Calculated properties

compound & symmetry & system & functional & remark & result & expt. \\
\hline
half-Heusler LiMgBi & F$\bar{4}$3m, no. 216 & - & PBE0@PBE & - & calculated electronic band gap 1.76 eV & band gap = 0.4 eV (antifluorite type) \\
Cs$_{2}$AgAuTe$_{2}$ & P$\bar{6}$m2, no. 187 & [0001] axis strained by +1%, remaining dimensions unchanged & HSE06 & - & calculated electronic band gap 0.28 eV & - \\
Mg$_{2}$ZnS$_{2}$Se & Cmc2$_{1}$, no. 36 & - & PBEsol & - & bulk modulus 60 GPa & - \\
Nb3Al5 & Cmmm & - & GAM & - & volume per atom 16.1 Å3/atom & - \\
Ca$_{3}$MgO & Pm$\bar{3}$m, no. 221 & - & r2SCAN & - & ΔE$_{f}$ -1.25 eV per atom & - \\
Ti$_{3}$MoNi$_{2}$ & P4/mmm, no. 123 & - & WC & - & electronic density of states near the Fermi level (within about 0.2 eV) 1.165 states/eV per atom & - \\
TiMo6Ga & Amm2 & - & PBEsol & - & bulk modulus 230 GPa & - \\
tetragonal Al$_{3}$Cu$_{3}$NbTa & P4mm, #99 & - & LDA & - & electronic density of states near the Fermi level (within about 0.2 eV) 0.503 states/eV per atom & - \\
Al$_{5}$P$_{4}$As & Imm2, no. 44 & - & HSE06 & - & calculated electronic band gap 2.12 eV & - \\
Ga$_{5}$PN$_{3}$Sb & Imm2, no. 44 & - & PET-OMat-S (machine-learned potential) & doubtful: it relaxed to a cell whose proportions differ from the given one's by over 8% & volume per atom 16.3 Å3/atom & - \\
S & P3221 & -0.75% uniaxial strain along [0001] & DSH & - & calculated minimum direct energy gap 4.445 eV & - \\
RuAl2 & I4/mmm & - & r2SCAN & - & bulk modulus 185 GPa & - \\
NaAsSe$_{3}$ & C2/m, no. 12 & - & PBEsol & without LO-TO splitting & highest phonon wavenumber at q = 0 (without LO–TO splitting) 273 1/cm & - \\
Al5P2SbAs2 & C2 & - & r2SCAN+D4 & - & directionally averaged hole effective mass (harmonic mean) 0.357 m₀ & - \\
Heusler FeCo$_{2}$Sn & Fm$\bar{3}$m, no. 225 & - & PBEsol & - & ΔE$_{f}$ -0.02 eV per atom & - \\
Ti$_{6}$Ga$_{2}$C & P4/mmm, no. 123 & +1% uniaxial deformation along [001] & r2SCAN & - & average transverse strain -0.268 % & - \\